DFT (PBEsol) predicts that the (111) facet of cubic Ag2O (film 10.9 angstroms in thickness) has a mean distance to the nearest neighbour of 2.041 Å, a distance between the film's outermost nuclei of 9.500 Å and a shortest distance between two atoms of 2.013 Å.
DFT (PBEsol) predicts that the (11-20) facet of Li5In4 (space group P-3m1) (film 4.7 angstroms in thickness) has a mean distance to the nearest neighbour of 2.837 Å, a distance between the film's outermost nuclei of 3.174 Å and a shortest distance between two atoms of 2.806 Å.
DFT (LDA) predicts that the (11-20) surface of In3NAs2 (space group P3m1) (4.0 Å film) has a mean distance to the nearest neighbour of 2.308 Å, a distance between the film's outermost nuclei of 3.023 Å and a shortest distance between two atoms of 2.051 Å.
DFT (PBEsol) gives the (100) facet of YSc4N5 (space group C2/m) (film 13.9 angstroms in thickness) a mean distance to the nearest neighbour of 2.139 Å, a distance between the film's outermost nuclei of 12.49 Å and a shortest distance between two atoms of 2.003 Å.
DFT (PBE) predicts that the (001) facet of C2/c FeSiO3 clinopyroxene (film 9.9 angstroms in thickness) has a mean distance to the nearest neighbour of 1.701 Å, a distance between the film's outermost nuclei of 8.044 Å and a shortest distance between two atoms of 1.586 Å.
DFT (PBEsol) gives the (111) surface of Ru3Sb (space group Pm-3m) (9.0 Å film) a mean distance to the nearest neighbour of 2.648 Å, a distance between the film's outermost nuclei of 7.089 Å and a shortest distance between two atoms of 2.613 Å.
DFT (PBEsol) gives the (110) facet of L10 NiFe (film 7.0 angstroms in thickness) a mean distance to the nearest neighbour of 2.431 Å, a distance between the film's outermost nuclei of 5.217 Å and a shortest distance between two atoms of 2.422 Å.
DFT (PBEsol) gives the (001) facet of clinopyroxene MgGeO3 (space group C2/c) (film 10.2 angstroms in thickness) a mean distance to the nearest neighbour of 1.794 Å, a distance between the film's outermost nuclei of 9.027 Å and a shortest distance between two atoms of 1.699 Å.
DFT (PBEsol) predicts that the (11-20) facet of NiCu (space group P-6m2) (film 6.2 angstroms in thickness) has a mean distance to the nearest neighbour of 2.384 Å, a distance between the film's outermost nuclei of 4.899 Å and a shortest distance between two atoms of 2.323 Å.
DFT (PBE) predicts that the (110) surface of inverse Heusler Mn2CoSi (space group F-43m) (6.0 Å film) (remark: doubtful) has a mean distance to the nearest neighbour of 2.386 Å, a distance between the film's outermost nuclei of 4.293 Å and a shortest distance between two atoms of 2.332 Å.
DFT (PBE) gives the (110) surface of TiTaO4 (space group I41md) (4.8 Å film) a mean distance to the nearest neighbour of 1.895 Å, a distance between the film's outermost nuclei of 4.524 Å and a shortest distance between two atoms of 1.868 Å.
rev-vdW-DF2 predicts that a sheet of PbBr2 (space group Cmce) (2 layers) has a mean distance to the nearest neighbour of 3.052 Å, a height between the outermost atoms of 9.941 Å and a mean spacing of the layers of 6.530 Å.